{"compound": "CpZr(NMe2)3/W(110) (clean surface)", "system": "coverage 0.88 per nm², intact", "method": "rev-vdW-DF2", "remark": "partly dissociated, with a bond stretched by over 18%", "shortest bond from adsorbate Zr to surface W [Å]": 2.96}